DFT results

compound; symmetry; case; functional; result
Sr4PtAu; P4/mmm, No. 123; -; r2SCAN; states at the Fermi level 0.62 per eV per atom
Fr3UCl6; P2_1/c, No. 14; -; r²SCAN+U; magnetisation 0.083 T
Sr3IrO6; R-3, No. 148; -; r2SCAN; "electron density of states mass 5.3 m_e; effective density of conduction states at 300 K 3.1e+20 per cm³; distance to the next conduction band of its spin 0.04 eV; distance to the conduction bottom of the other spin 0.08 eV; hole mass 5.4 m_e; hole density of states mass 2.9 m_e"
TlYIn2Br6; R3, No. 146; -; r²SCAN+rVV10; volume 35.0 Å³ per atom
Y2Ti2O5Te2; I4/mmm; -; r²SCAN+rVV10; "interband ε2 (3 eV) 4.9; interband ε2 (5 eV) 7.9"
Ni2PaTeO8; Cmmm, No. 65; -; r²SCAN+U; "mean Bader charge (Ni) 1.44 e; mean Bader charge (Pa) 3.01 e; mean Bader charge (Te) 3.45 e; mean Bader charge (O) -1.17 e"
WFeAl; I4mm, No. 107; -; r2SCAN; mean spins with what they induce (Fe) 1.29 μB
Sc5Co4Sn; P4/mmm, No. 123; -; r2SCAN; "magnetisation 0.12 T; spin polarisation at Fermi level 27 %"
Ca7GeN6; Pbcn, No. 60; -; r2SCAN; "shear modulus 55.4 GPa; Young's modulus 136 GPa; Poisson ratio 0.23; density 3.33 g/cm³; hydrostatic bulk modulus 83.6 GPa; universal anisotropy index 0.19"
CsK2NpO5; Immm, No. 71; 237Np Mössbauer parameters; r2SCAN; "isomer shift against NpAl2 (Np) -81 mm/s; quadrupole coupling (Np) -92.05 mm/s; field gradient Vzz (Np) -47.0 ×10²¹ V/m²; field gradient's asymmetry (Np) 0.02"
Hf5Co2Au; I4/mcm; -; r2SCAN; "permittivity at 633 nm (ε1) -2.4; permittivity at 633 nm (ε2) 24"
RhCu2Au; P4/mmm; -; r2SCAN; net magnetic moment 0.00 μB per atom
Ag5Te2Se2; C2/m, No. 12; -; r²SCAN+rVV10; formation energy 0.00 eV per atom
MgTi2Co2; P4/mbm, No. 127; -; r2SCAN; "plasma frequency 2.49 eV; rms Fermi velocity 2.36 ×10⁵ m/s; resistivity times mean free path 20.0 ×10⁻¹⁶ Ω m²; lowest plasma frequency 2.34 eV; highest plasma frequency 2.55 eV; resistivity times mean free path along best axis 18.9 ×10⁻¹⁶ Ω m²"
AgZn14Al; Amm2, No. 38; -; r2SCAN; states at the Fermi level 0.21 per eV per atom
Mg3RhIn4; I4/mmm; -; r2SCAN; "interband ε2 (0.5 eV) 59; interband ε2 (0.75 eV) 47; interband ε2 (1 eV) 48; interband ε2 (1.25 eV) 40; interband ε2 (1.5 eV) 29; interband ε2 (2 eV) 22"